Relaxed structures from a DFT study of Al on Mo's site in free-standing monolayer 2H-MoS2

They can include metastable forms and reference structures, such as a clean host or a free molecule. Learned potentials proposed many of the starting structures, and made any amorphous part.

A slab (AlMo35S72, charge -1), relaxed in rev-vdW-DF2:
108
Lattice="19.0201 0 0 -9.5101 16.4719 0 0 0 19" pbc="T T F"
S 3.182 1.838 7.932
S 6.348 1.831 7.935
S 9.512 1.83 7.933
S 12.681 1.83 7.933
S 15.863 1.822 7.946
S -1.586 4.611 7.924
S 1.594 4.597 7.93
S 4.759 4.582 7.935
S 7.928 4.577 7.934
S 11.098 4.576 7.934
S 14.268 4.577 7.932
S -3.169 7.329 7.931
S 0.002 7.333 7.931
S 3.17 7.328 7.93
S 6.341 7.323 7.933
S 9.512 7.323 7.935
S 12.683 7.322 7.933
S -4.747 10.063 7.931
S -1.582 10.068 7.93
S 1.581 10.066 7.93
S 4.745 10.059 7.93
S 7.925 10.068 7.934
S 11.098 10.067 7.933
S -6.309 12.792 7.924
S -3.158 12.807 7.932
S -0.002 12.808 7.93
S 3.153 12.802 7.931
S 6.305 12.785 7.921
S 9.509 12.827 7.946
S 4.714 15.54 7.921
S -4.732 15.554 7.93
S -1.579 15.553 7.93
S 1.574 15.552 7.93
S -0.003 1.858 7.962
S -7.901 15.541 7.962
S 7.883 15.533 7.963
Al 0.005 0.002 9.502
Mo 3.224 0.016 9.501
Mo 7.931 2.746 9.501
Mo 11.096 2.744 9.5
Mo 14.266 2.748 9.5
Mo -1.587 2.812 9.5
Mo 1.625 2.785 9.501
Mo 4.765 2.752 9.502
Mo -3.17 5.505 9.5
Mo 0.002 5.51 9.501
Mo 3.173 5.507 9.501
Mo 6.344 5.495 9.501
Mo 9.513 5.492 9.501
Mo 12.684 5.493 9.5
Mo -4.752 8.238 9.5
Mo -1.583 8.244 9.501
Mo 1.586 8.243 9.501
Mo 4.752 8.236 9.501
Mo 7.925 8.238 9.501
Mo 11.099 8.238 9.5
Mo -6.328 10.973 9.501
Mo -3.162 10.979 9.501
Mo -0.001 10.981 9.501
Mo 3.161 10.976 9.5
Mo 6.325 10.97 9.5
Mo 9.513 10.981 9.5
Mo -7.867 13.691 9.501
Mo -4.737 13.718 9.501
Mo -1.579 13.724 9.501
Mo 1.575 13.722 9.501
Mo 4.731 13.713 9.5
Mo 7.864 13.671 9.5
Mo 6.261 16.448 9.5
Mo -3.154 16.466 9.502
Mo -0.002 16.47 9.501
Mo 3.152 16.464 9.5
S -0.003 1.857 11.04
S -7.902 15.54 11.04
S 7.882 15.532 11.038
S 3.181 1.838 11.072
S 6.348 1.831 11.068
S 9.513 1.83 11.069
S 12.681 1.83 11.067
S 15.862 1.822 11.055
S -1.586 4.611 11.078
S 1.594 4.598 11.073
S 4.759 4.583 11.068
S 7.928 4.578 11.068
S 11.098 4.576 11.067
S 14.267 4.577 11.068
S -3.169 7.329 11.07
S 0.002 7.334 11.07
S 3.17 7.328 11.072
S 6.341 7.324 11.069
S 9.512 7.323 11.067
S 12.683 7.322 11.068
S -4.747 10.063 11.07
S -1.582 10.068 11.071
S 1.581 10.066 11.071
S 4.745 10.059 11.071
S 7.925 10.068 11.067
S 11.097 10.067 11.068
S -6.309 12.792 11.078
S -3.158 12.807 11.071
S -0.002 12.808 11.071
S 3.153 12.802 11.07
S 6.305 12.786 11.079
S 9.508 12.827 11.055
S 4.715 15.54 11.079
S -4.732 15.554 11.073
S -1.579 15.553 11.072
S 1.574 15.552 11.071

A slab (AlMo80S162, charge -1), relaxed in r2SCAN+rVV10:
243
Lattice="28.5506 0 0 -14.2753 24.7256 0 0 0 19" pbc="T T F"
S 3.187 1.841 7.944
S 6.355 1.831 7.948
S 9.523 1.831 7.945
S 12.692 1.831 7.945
S 15.861 1.831 7.945
S 19.031 1.83 7.945
S 22.203 1.829 7.946
S -1.586 4.621 7.938
S 1.598 4.605 7.943
S 4.764 4.589 7.948
S 7.934 4.581 7.946
S 11.106 4.579 7.946
S 14.277 4.579 7.945
S 17.448 4.579 7.945
S 20.621 4.578 7.946
S 23.794 4.58 7.945
S -3.173 7.342 7.945
S 0.004 7.347 7.945
S 3.177 7.343 7.943
S 6.347 7.332 7.945
S 9.519 7.328 7.946
S 12.691 7.327 7.945
S 15.863 7.327 7.945
S 19.035 7.326 7.946
S 22.207 7.328 7.945
S -4.758 10.08 7.945
S -1.586 10.084 7.944
S 1.588 10.085 7.944
S 4.76 10.081 7.944
S 7.932 10.076 7.945
S 11.104 10.075 7.945
S 14.276 10.074 7.945
S 17.449 10.074 7.945
S 20.621 10.074 7.945
S -6.343 12.822 7.945
S -3.171 12.824 7.944
S 0 12.826 7.944
S 3.171 12.825 7.944
S 6.342 12.821 7.944
S 9.516 12.82 7.945
S 12.69 12.822 7.945
S 15.862 12.822 7.946
S 19.035 12.821 7.945
S -7.925 15.565 7.945
S -4.755 15.567 7.944
S -1.585 15.568 7.944
S 1.583 15.568 7.944
S 4.752 15.565 7.944
S 7.923 15.562 7.944
S 11.1 15.566 7.945
S 14.275 15.569 7.947
S 17.45 15.568 7.945
S -9.503 18.306 7.945
S -6.334 18.311 7.943
S -3.168 18.312 7.944
S -0.002 18.313 7.944
S 3.164 18.311 7.944
S 6.33 18.305 7.943
S 9.499 18.3 7.944
S 12.685 18.315 7.946
S 15.864 18.316 7.946
S -11.066 21.041 7.938
S 7.902 21.046 7.944
S 11.058 21.031 7.934
S -7.91 21.056 7.945
S -4.747 21.058 7.944
S -1.583 21.059 7.944
S 1.58 21.058 7.944
S 4.743 21.055 7.943
S -9.489 23.807 7.943
S -6.328 23.805 7.943
S -3.165 23.807 7.944
S -0.001 23.808 7.944
S 3.163 23.806 7.944
S 6.322 23.802 7.944
S 9.468 23.787 7.934
S 25.392 1.824 7.96
S -0.003 1.859 7.972
S 14.275 21.079 7.96
S -12.665 23.793 7.973
S 12.65 23.788 7.979
Al 0.023 0.012 9.502
Mo 3.229 0.019 9.501
Mo 12.693 -0.001 9.501
Mo 15.857 -0.002 9.501
Mo 7.94 2.749 9.501
Mo 11.108 2.747 9.501
Mo 14.277 2.747 9.501
Mo 17.446 2.747 9.501
Mo 20.617 2.745 9.501
Mo 23.791 2.748 9.5
Mo -1.584 2.82 9.5
Mo 1.63 2.788 9.501
Mo 4.77 2.755 9.502
Mo -3.174 5.514 9.5
Mo 0.004 5.521 9.501
Mo 3.177 5.519 9.501
Mo 6.35 5.502 9.501
Mo 9.521 5.497 9.501
Mo 12.691 5.496 9.501
Mo 15.863 5.495 9.501
Mo 19.034 5.495 9.501
Mo 22.208 5.497 9.5
Mo 7.933 8.246 9.501
Mo 11.105 8.243 9.501
Mo 14.277 8.243 9.501
Mo 17.449 8.242 9.501
Mo 20.621 8.243 9.501
Mo -4.76 8.251 9.501
Mo -1.585 8.258 9.501
Mo 1.591 8.259 9.501
Mo 4.762 8.253 9.501
Mo -6.344 10.992 9.501
Mo -3.172 10.996 9.501
Mo 0.001 10.999 9.501
Mo 3.173 10.997 9.501
Mo 6.345 10.993 9.501
Mo 9.518 10.99 9.501
Mo 12.69 10.99 9.501
Mo 15.863 10.99 9.501
Mo 19.035 10.99 9.501
Mo -7.928 13.735 9.501
Mo -4.756 13.738 9.501
Mo -1.586 13.74 9.501
Mo 1.585 13.739 9.501
Mo 4.755 13.737 9.501
Mo 7.927 13.734 9.501
Mo 11.102 13.736 9.501
Mo 14.276 13.737 9.501
Mo 17.449 13.737 9.501
Mo -9.509 16.478 9.501
Mo -6.338 16.481 9.501
Mo -3.169 16.482 9.501
Mo -0.001 16.483 9.501
Mo 3.167 16.481 9.501
Mo 6.335 16.477 9.501
Mo 9.507 16.473 9.501
Mo 12.686 16.483 9.501
Mo 15.864 16.484 9.5
Mo -11.087 19.219 9.501
Mo -7.916 19.224 9.501
Mo -4.75 19.227 9.501
Mo -1.584 19.228 9.501
Mo 1.581 19.228 9.501
Mo 4.746 19.224 9.501
Mo 7.911 19.216 9.501
Mo 11.081 19.213 9.5
Mo 14.275 19.23 9.5
Mo -12.625 21.943 9.501
Mo 12.618 21.923 9.5
Mo -9.492 21.969 9.501
Mo -6.327 21.974 9.501
Mo -3.165 21.975 9.501
Mo -0.001 21.976 9.501
Mo 3.162 21.974 9.501
Mo 6.322 21.969 9.501
Mo 9.482 21.959 9.5
Mo -7.908 24.718 9.502
Mo -4.747 24.723 9.501
Mo 4.745 24.722 9.501
Mo 7.904 24.716 9.5
Mo 11.019 24.693 9.5
S 25.392 1.824 11.041
S -0.004 1.859 11.03
S 14.275 21.079 11.04
S -12.666 23.793 11.029
S 12.649 23.787 11.022
S 3.186 1.84 11.059
S 6.356 1.831 11.056
S 9.524 1.831 11.056
S 12.692 1.831 11.056
S 15.861 1.831 11.056
S 19.031 1.83 11.056
S 22.204 1.829 11.055
S -1.586 4.621 11.064
S 1.598 4.605 11.06
S 4.764 4.589 11.056
S 7.935 4.581 11.056
S 11.106 4.579 11.056
S 14.277 4.579 11.056
S 17.448 4.579 11.056
S 20.621 4.578 11.055
S 23.794 4.58 11.055
S -3.173 7.342 11.057
S 0.004 7.347 11.057
S 3.177 7.343 11.059
S 6.347 7.332 11.056
S 9.519 7.328 11.056
S 12.691 7.327 11.056
S 15.863 7.327 11.056
S 19.035 7.326 11.056
S 22.207 7.328 11.056
S -4.758 10.08 11.057
S -1.586 10.084 11.057
S 1.588 10.086 11.058
S 4.76 10.081 11.057
S 7.932 10.076 11.056
S 11.104 10.075 11.056
S 14.276 10.074 11.056
S 17.449 10.074 11.056
S 20.621 10.074 11.056
S -6.343 12.822 11.057
S -3.171 12.824 11.057
S 0 12.826 11.058
S 3.171 12.825 11.058
S 6.342 12.821 11.057
S 9.516 12.82 11.056
S 12.69 12.822 11.056
S 15.862 12.822 11.056
S 19.035 12.821 11.056
S -7.925 15.565 11.057
S -4.755 15.567 11.057
S -1.585 15.568 11.058
S 1.583 15.568 11.058
S 4.752 15.565 11.058
S 7.923 15.562 11.057
S 11.1 15.566 11.056
S 14.275 15.57 11.055
S 17.45 15.568 11.056
S -9.503 18.306 11.057
S -6.334 18.311 11.058
S -3.168 18.312 11.058
S -0.002 18.313 11.058
S 3.164 18.311 11.058
S 6.33 18.305 11.058
S 9.499 18.3 11.057
S 12.685 18.315 11.055
S 15.864 18.316 11.055
S -11.066 21.041 11.064
S 7.902 21.046 11.057
S 11.058 21.032 11.066
S -7.91 21.056 11.057
S -4.747 21.058 11.058
S -1.583 21.059 11.058
S 1.58 21.058 11.058
S 4.743 21.055 11.058
S -9.489 23.807 11.06
S -6.328 23.805 11.059
S -3.165 23.807 11.057
S -0.001 23.808 11.057
S 3.163 23.806 11.057
S 6.322 23.802 11.057
S 9.468 23.787 11.066
